DFT results

According to DFT-HSE06, zinc-site lithium (6-fold site) in hexagonal Zn$_2$Ta (P6$_3$/mmc) (1 in every 24 substituted) has a ΔE$_{sub}$ of 0.87 eV.